{"formula": "W2B", "sg": "I4/mcm", "case": "neutral W vacancy, W-rich", "xc": "r²SCAN", "E_f (unrelaxed) [eV]": 2.80, "net moment change [μB]": 0.0}
{"formula": "MoO2(NO3)2", "sg": "P21/c, monoclinic", "xc": "r2SCAN+rVV10", "E above hull [meV atom⁻¹]": 0.0, "cohesive energy (E_coh) [eV atom⁻¹]": 4.39, "density [g/cm³]": 2.89}
{"formula": "Sr2Cu", "sg": "C2/m", "xc": "r2SCAN+rVV10", "atomic volume [A^3/atom]": 37.8}
{"formula": "Zr3Al2O (110)", "sg": "P4132, cubic", "case": "outermost layer 2 Zr, subsurface 2 Al", "xc": "r²SCAN", "azimuthally averaged tensile surface stress [N/m]": 1.7}
{"formula": "6H-ZnS (10-10)", "sg": "P63mc, hexagonal", "case": "outermost layer ZnS, subsurface ZnS, from the bulk band edges", "xc": "r²SCAN", "E_vac − E_CBM [eV]": 3.88, "experimental value": "ZnS (cubic, F-43m): electron affinity 3.9 eV (298 K)"}
{"formula": "Rb2ZnH4", "sg": "Pnma, orthorhombic", "case": "Li atom occupying a Zn lattice site", "xc": "r2SCAN with HSE06 band edges", "transition level (-/+) above Ev [eV]": 2.71, "transition level (-/+) below Ec [eV]": 2.48}
{"formula": "cubic diamond (C)", "case": "substitutional Sb atom", "xc": "r2SCAN with HSE06 band edges", "remark": "further charges may be stable", "no. of unpaired e⁻ (charge +1)": 0.00, "no. of unpaired e⁻ (charge 0)": 1}
{"formula": "HfNbCoSi2 (20-1)", "sg": "C2/m, monoclinic", "case": "outermost layer Hf, subsurface NbSi", "xc": "r²SCAN", "work function Φ [eV]": 3.66}
{"formula": "Zn5Se4S", "sg": "R3m, rhombohedral", "case": "Tm atom occupying a Zn lattice site, Wyckoff site 3a, x = 0, y = 0, z = 0", "xc": "HSE", "remark": "4f levels left out", "donor level (0/+) above Ev [eV]": 2.43, "donor level (0/+) below Ec [eV]": 0.02}
{"formula": "B-Ta2O5", "sg": "C2/c", "case": "Ti on Ta's site", "xc": "r2SCAN with HSE06 band edges", "no. of unpaired e⁻ (charge 0)": 1, "no. of unpaired e⁻ (charge -1)": 0.00, "no. of unpaired e⁻ (charge -2)": 1}
{"formula": "LaCuS2 (001)", "sg": "P21/c, monoclinic", "case": "outermost layer half a plane of S, subsurface Cu", "xc": "r²SCAN", "outward relaxation of surface S atoms relative to the slab center [Å]": -0.08}
{"formula": "ScGa7N8", "sg": "Cm", "case": "Mg on Ga's site, site 4b at 0.25 0.25 0.5", "xc": "HSE", "remark": "further charges may be stable", "300 K emission peak width (FWHM) for capture of a CBM electron by the 0 charge state [eV]": 0.46}
{"formula": "Y3Al5O12", "case": "Ni migration by the interstitial mechanism, garnet, charge 0", "xc": "r²SCAN", "remark": "this method missed its lab check", "migration energy for three-dimensional diffusion [eV]": 0.64}
{"formula": "MgCd2ZnTe4", "sg": "I-4, tetragonal", "case": "Li atom occupying a Mg lattice site", "xc": "r2SCAN+rVV10 with HSE06 band edges", "acceptor level (-/0) above Ev [eV]": 0.10, "acceptor level (-/0) below Ec [eV]": 2.04}
{"formula": "4H-SiC", "sg": "P63mc, hexagonal", "case": "Si-N pair (Si_C–N_C)", "xc": "HSE", "metastable donor level (0/+) above Ev [eV]": 3.14, "metastable donor level (0/+) below Ec [eV]": 0.00, "metastable acceptor level (-/0) above Ev [eV]": 3.07, "metastable acceptor level (-/0) below Ec [eV]": 0.07}
{"formula": "Ba2La3Si3O12F (10-11)", "sg": "P63/m, hexagonal", "case": "outermost layer half a plane of O, subsurface half a plane of La, O, half a plane of O and Si, from the bulk band edges", "xc": "r²SCAN", "E_vac − E_CBM [eV]": 0.31}